Calculated properties

Within r2SCAN, non-crystalline Co₄₄Fe₂₀Si₁₉B₁₇ (at.%) (remark: a learned potential made the glass) is found to have a harmonic phonon specific heat at 500 K of 0.529 J/g·K and a harmonic phonon specific heat at 600 K of 0.539 J/g·K.

Within r2SCAN, non-crystalline Co₇₃Ga₁₂B₁₅ (at.%) (remark: a learned potential made the glass) is found to have a harmonic phonon specific heat at 100 K of 0.230 J/g·K, a harmonic phonon specific heat at 150 K of 0.316 J/g·K, a harmonic phonon specific heat at 200 K of 0.365 J/g·K, a harmonic phonon specific heat at 250 K of 0.395 J/g·K, a harmonic phonon specific heat at 300 K of 0.414 J/g·K and a harmonic phonon specific heat at 400 K of 0.436 J/g·K.

amorphous Zn58Sn31Mg11 oxide was studied in r²SCAN+rVV10 (remark: a learned potential made the glass), where its harmonic phonon specific heat at 100 K equals 0.203 J/g·K, its harmonic phonon specific heat at 150 K equals 0.296 J/g·K, its harmonic phonon specific heat at 200 K equals 0.368 J/g·K, its harmonic phonon specific heat at 250 K equals 0.421 J/g·K, its harmonic phonon specific heat at 300 K equals 0.458 J/g·K and its harmonic phonon specific heat at 400 K equals 0.505 J/g·K.

amorphous Si92Al8 oxide was studied in r²SCAN+rVV10 (remark: a learned potential made the glass; the cells have voids), where its harmonic phonon specific heat at 500 K equals 0.972 J/g·K and its harmonic phonon specific heat at 600 K equals 1.04 J/g·K.

Within r²SCAN+rVV10, amorphous Ge15Sb13Te72 (remark: a learned potential made the glass) is found to have a harmonic phonon specific heat at 100 K of 0.174 J/g·K, a harmonic phonon specific heat at 150 K of 0.192 J/g·K, a harmonic phonon specific heat at 200 K of 0.199 J/g·K, a harmonic phonon specific heat at 250 K of 0.203 J/g·K, a harmonic phonon specific heat at 300 K of 0.205 J/g·K and a harmonic phonon specific heat at 400 K of 0.207 J/g·K.

Within r²SCAN+rVV10, (TiO₂)₀.₆₁₃(SiO₂)₀.₃₁₂(Ta₂O₅)₀.₀₇₅ glass (remark: a learned potential made the glass) is found to have a harmonic phonon specific heat at 100 K of 0.212 J/g·K, a harmonic phonon specific heat at 150 K of 0.330 J/g·K, a harmonic phonon specific heat at 200 K of 0.425 J/g·K, a harmonic phonon specific heat at 250 K of 0.500 J/g·K, a harmonic phonon specific heat at 300 K of 0.558 J/g·K and a harmonic phonon specific heat at 400 K of 0.639 J/g·K.

Within r²SCAN+rVV10, amorphous Ta69Ga26Bi5 oxide (remark: a learned potential made the glass) is found to have a harmonic phonon specific heat at 100 K of 0.138 J/g·K, a harmonic phonon specific heat at 150 K of 0.200 J/g·K, a harmonic phonon specific heat at 200 K of 0.248 J/g·K, a harmonic phonon specific heat at 250 K of 0.285 J/g·K, a harmonic phonon specific heat at 300 K of 0.312 J/g·K and a harmonic phonon specific heat at 400 K of 0.349 J/g·K.

Within r2SCAN, non-crystalline Zr₆₆Si₃₄ (at.%) (remark: a learned potential made the glass) is found to have a harmonic phonon specific heat at 100 K of 0.202 J/g·K, a harmonic phonon specific heat at 150 K of 0.265 J/g·K, a harmonic phonon specific heat at 200 K of 0.298 J/g·K, a harmonic phonon specific heat at 250 K of 0.317 J/g·K, a harmonic phonon specific heat at 300 K of 0.328 J/g·K and a harmonic phonon specific heat at 400 K of 0.340 J/g·K.

(In₂O₃)₀.₄₇₇(SiO₂)₀.₃₂₈(Ga₂O₃)₀.₀₈₆(WO₃)₀.₁₀₉ glass was studied in r²SCAN+rVV10 (remark: a learned potential made the glass), where its harmonic phonon specific heat at 100 K equals 0.175 J/g·K, its harmonic phonon specific heat at 150 K equals 0.255 J/g·K, its harmonic phonon specific heat at 200 K equals 0.317 J/g·K, its harmonic phonon specific heat at 250 K equals 0.364 J/g·K, its harmonic phonon specific heat at 300 K equals 0.401 J/g·K and its harmonic phonon specific heat at 400 K equals 0.449 J/g·K.

Within r²SCAN+rVV10, (SiO₂)₀.₇₉₅(Al₂O₃)₀.₂₀₅ glass (remark: a learned potential made the glass) is found to have a harmonic phonon specific heat at 500 K of 0.984 J/g·K and a harmonic phonon specific heat at 600 K of 1.05 J/g·K.

Within r²SCAN+rVV10, Hf₀.₈Si₀.₂O₀.₈₃₉N₀.₇₇₄ glass (remark: a learned potential made the glass) is found to have a harmonic phonon specific heat at 500 K of 0.328 J/g·K and a harmonic phonon specific heat at 600 K of 0.341 J/g·K.

Within r²SCAN+rVV10, (HfO₂)₀.₅₄(SiO₂)₀.₂₄(TiO₂)₀.₁₁(ZrO₂)₀.₁₁ glass (remark: a learned potential made the glass) is found to have a harmonic phonon specific heat at 500 K of 0.429 J/g·K and a harmonic phonon specific heat at 600 K of 0.447 J/g·K.